DFT results

1. Imma Ca3GeO(110) on Cmc21 Ag2GeS3(010): r2SCAN+rVV10 with HSE06 band edges valence offset (film less substrate) 1.12 eV, conduction offset (film less substrate) 0.11 eV